Relaxed structures from a DFT study of Ru(dmbd)(CO)3 adsorbed on Al-terminated RuAl(100) precovered with 14.9 Al per nm²

They can include metastable forms and reference structures, such as a clean host or a free molecule. Learned potentials proposed many of the starting structures, and made any amorphous part.

A slab (Al96C9H10O3Ru55), relaxed in rev-vdW-DF2 with the first 72 atoms held:
173
Lattice="12.6974 0 0 0 12.6974 0 0 0 30" pbc="T T F"
Al 0 0 6
Al 4.233 0 6
Al 8.465 0 6
Al 2.116 2.116 6
Al 6.349 2.116 6
Al 10.581 2.116 6
Al 0 4.233 6
Al 4.233 4.233 6
Al 8.465 4.233 6
Al 2.116 6.349 6
Al 6.349 6.349 6
Al 10.581 6.349 6
Al 0 8.465 6
Al 4.233 8.465 6
Al 8.465 8.465 6
Al 2.116 10.581 6
Al 6.349 10.581 6
Al 10.581 10.581 6
Ru 2.116 0 7.496
Ru 6.349 0 7.496
Ru 10.581 0 7.496
Ru 0 2.116 7.496
Ru 4.233 2.116 7.496
Ru 8.465 2.116 7.496
Ru 2.116 4.233 7.496
Ru 6.349 4.233 7.496
Ru 10.581 4.233 7.496
Ru 0 6.349 7.496
Ru 4.233 6.349 7.496
Ru 8.465 6.349 7.496
Ru 2.116 8.465 7.496
Ru 6.349 8.465 7.496
Ru 10.581 8.465 7.496
Ru 0 10.581 7.496
Ru 4.233 10.581 7.496
Ru 8.465 10.581 7.496
Al 0 0 8.993
Al 4.233 0 8.993
Al 8.465 0 8.993
Al 2.116 2.116 8.993
Al 6.349 2.116 8.993
Al 10.581 2.116 8.993
Al 0 4.233 8.993
Al 4.233 4.233 8.993
Al 8.465 4.233 8.993
Al 2.116 6.349 8.993
Al 6.349 6.349 8.993
Al 10.581 6.349 8.993
Al 0 8.465 8.993
Al 4.233 8.465 8.993
Al 8.465 8.465 8.993
Al 2.116 10.581 8.993
Al 6.349 10.581 8.993
Al 10.581 10.581 8.993
Ru 2.116 0 10.489
Ru 6.349 0 10.489
Ru 10.581 0 10.489
Ru 0 2.116 10.489
Ru 4.233 2.116 10.489
Ru 8.465 2.116 10.489
Ru 2.116 4.233 10.489
Ru 6.349 4.233 10.489
Ru 10.581 4.233 10.489
Ru 0 6.349 10.489
Ru 4.233 6.349 10.489
Ru 8.465 6.349 10.489
Ru 2.116 8.465 10.489
Ru 6.349 8.465 10.489
Ru 10.581 8.465 10.489
Ru 0 10.581 10.489
Ru 4.233 10.581 10.489
Ru 8.465 10.581 10.489
Al 12.683 4.203 11.942
Al 2.133 6.351 11.924
Al 4.235 8.464 11.935
Al 12.691 8.48 11.933
Al 2.114 10.595 11.95
Al 6.363 10.592 11.939
Al 8.471 12.667 11.937
Al 0.01 0.007 11.975
Al 4.229 0.021 11.963
Al 2.102 2.095 11.973
Al 6.299 2.144 11.963
Al 10.603 2.113 11.956
Al 4.265 4.223 11.97
Al 8.442 4.276 11.985
Al 6.374 6.321 11.982
Al 10.544 6.341 11.964
Al 8.482 8.443 11.974
Al 10.586 10.578 11.959
Ru 8.426 2.101 13.38
Ru 2.147 4.229 13.449
Ru 0.021 6.344 13.421
Ru 6.371 0.019 13.528
Ru 10.562 4.214 13.546
Ru 4.233 6.343 13.496
Ru 6.364 8.44 13.45
Ru 2.132 8.455 13.47
Ru 10.572 8.469 13.52
Ru 0.004 10.578 13.531
Ru 4.253 10.593 13.486
Ru 8.483 10.585 13.538
Ru 10.594 12.678 13.529
Ru 2.113 0.004 13.571
Ru 4.204 2.135 13.567
Ru 12.675 2.104 13.598
Ru 6.318 4.27 13.66
Ru 8.462 6.326 13.734
Al 0.066 4.279 14.707
Al 10.685 6.35 14.748
Al 0.022 8.428 14.721
Al 6.348 10.528 14.719
Al 8.48 0.081 14.776
Al 6.349 2.106 14.833
Al 10.455 2.088 14.795
Al 2.114 6.335 14.766
Al 4.247 8.478 14.753
Al 2.153 10.54 14.756
Al 4.272 12.693 14.776
Al 2.089 2.16 14.876
Al 8.493 4.032 14.857
Al 6.267 6.459 14.937
Al 8.438 8.529 14.869
Al 10.602 10.564 14.861
Al 12.693 12.664 14.886
Al 4.135 4.269 14.956
Al 6.452 4.215 16.349
Al 10.848 4.22 16.517
Al 8.573 6.37 16.522
Al 10.48 0.039 16.622
Al 12.536 2.205 16.58
Al 0.004 6.393 16.592
Al 10.713 8.33 16.626
Al 2.05 8.466 16.568
Al 0.139 10.391 16.649
Al 4.249 10.638 16.619
Al 8.398 10.698 16.622
Al 6.391 12.439 16.571
Al 2.251 12.556 16.603
Al 4.179 1.919 16.663
Al 6.126 8.702 16.846
Al 1.734 4.362 16.918
Al 4.054 6.799 16.866
C 8.346 3.887 17.052
C 6.088 2.303 17.151
O 7.064 1.214 17.437
O 9.395 4.917 17.404
Al 8.774 1.982 17.527
Al 4.198 4.383 17.836
Al 6.391 6.345 18.181
Al 8.469 8.483 18.197
Al 10.627 10.526 18.242
Al 0.026 12.634 18.15
Al 1.999 2.029 18.255
Ru 6.548 3.848 18.79
C 9.33 2.039 19.459
H 10.065 2.855 19.546
H 8.961 4.829 19.497
H 9.795 1.088 19.762
H 7.484 0.231 19.94
C 5.124 3.632 19.966
C 8.087 4.769 20.148
C 8.084 2.278 20.213
C 7.41 1.019 20.704
H 7.889 5.682 20.716
O 4.322 3.437 20.802
C 7.718 3.539 20.767
H 6.349 1.158 20.948
H 7.926 0.64 21.605
C 7.029 3.606 22.111
H 6.502 4.56 22.245
H 6.321 2.793 22.296
H 7.814 3.543 22.884
